DFT results

Task: estimate the PET-OMat-S (machine-learned potential) result for B₆P₂AsSb₃ [P3m1, trigonal].
Answer: bulk modulus K 118 GPa

Q: What does GGA-PBEsol give for TaV₃N₄ [Cmm2, orthorhombic]?
A: The bulk modulus K is 355 GPa.

Q: What does SevenNet-0+D3(BJ) (machine-learned potential) give for Zn₆Se₂TeS₃ [P1, triclinic]?
A: The bulk modulus K is 65 GPa.

Task: estimate the GGA-PBEsol result for In₄GaBAs₆ [C222, orthorhombic].
Answer: bulk modulus K 65 GPa

Q: What does GGA-PBEsol give for LaPtGa₃ [I4mm, tetragonal]?
A: The bulk modulus K is 99 GPa.

Task: estimate the PET-OMAD-S (machine-learned potential) result for BeZnCd₄Se₆ [Cm, monoclinic].
Answer: bulk modulus K 56 GPa

Task: estimate the HSE06 hybrid DFT result for Mg3Y6Al2In [Immm].
Answer: bulk modulus K 56 GPa

Task: estimate the MACE-MPA-0 (machine-learned potential) result for ordered Zr₀.₅Ti₀.₅Al₃ [P4/mmm, tetragonal].
Answer: bulk modulus K 111 GPa

Task: estimate the vdW-DF2 result for HgZn3O4 [P-4m2].
Answer: bulk modulus K 103 GPa

Task: estimate the GGA-PBEsol result for Ti3Ru3BP2 [P-62m].
Answer: bulk modulus K 243 GPa

Task: estimate the PET-OMAD-S (machine-learned potential) result for PdPt₅Ag₂ [P2/m, monoclinic].
Answer: bulk modulus K 213 GPa

Q: What does GGA-PBEsol give for CsMg₄As₃ [P4/mmm, tetragonal]?
A: The bulk modulus K is 29 GPa.

Q: What does GGA-PBEsol give for CaPd₂P₂ [P4/mmm, tetragonal]?
A: The bulk modulus K is 119 GPa.

Q: What does rVV10 give for TiMn₂S₆ [P-3m1, trigonal]?
A: The bulk modulus K is 40 GPa.

Q: What does EAM (force field) give for CoNi₇ [Cmmm, orthorhombic]?
A: The bulk modulus K is 180 GPa.

Q: What does PET-MAD-S 1.6 (machine-learned potential) give for ordered HgSn₀.₅Si₀.₅As₂ [I-4, tetragonal]?
A: The bulk modulus K is 60 GPa.

Task: estimate the PET-OMAD-S (machine-learned potential) result for Li₂PdSb [F-43m, cubic].
Answer: bulk modulus K 71 GPa

Q: What does PET-MAD-S 1.6 (machine-learned potential) give for BaHgSe2 [Amm2]?
A: The bulk modulus K is 34 GPa.

Q: What does GGA-PBEsol give for Hf₂PbN [P6₃/mmc, hexagonal]?
A: The bulk modulus K is 150 GPa.

Task: estimate the HSE06 hybrid DFT result for BaPt [R-3m, rhombohedral].
Answer: bulk modulus K 20 GPa

Task: estimate the PET-MAD-S 1.6 (machine-learned potential) result for Ba₂CaSb₂ [P-3m1, trigonal].
Answer: bulk modulus K 29 GPa

Q: What does GGA-PBEsol give for CoNi₂Si₃P₆ [C2, monoclinic]?
A: The bulk modulus K is 119 GPa.

Task: estimate the GGA-PBEsol result for Ti2PtAg [P4/mmm].
Answer: bulk modulus K 170 GPa

Q: What does LDA+U give for Y₂VAsO₈ [I-4m2, tetragonal]?
A: The bulk modulus K is 151 GPa.

Task: estimate the PET-OMAD-S (machine-learned potential) result for NbIrSn [F-43m].
Answer: bulk modulus K 180 GPa

Task: estimate the GGA-PBEsol result for MgZrSiO5 [Cc].
Answer: bulk modulus K 111 GPa

Q: What does DFT-LDA give for CdAlSbS [R3m, rhombohedral]?
A: The bulk modulus K is 60 GPa.

Task: estimate the GGA-PBEsol result for Au2SnS3 [Cc].
Answer: bulk modulus K 27 GPa

Q: What does rVV10 give for Ti₃S₃Se₂Te [Cm, monoclinic]?
A: The bulk modulus K is 36 GPa.

Task: estimate the GGA-PBEsol result for ordered InP₀.₄As₀.₆ [Imm2, orthorhombic].
Answer: bulk modulus K 60 GPa

Q: What does SevenNet-l3i5 (machine-learned potential) give for ordered CeCoSi₂.₅Ge₀.₅ [Amm2, orthorhombic]?
A: The bulk modulus K is 126 GPa.

Task: estimate the MACE-MPA-0 (machine-learned potential) result for Mo₃Cr [Immm, orthorhombic].
Answer: bulk modulus K 281 GPa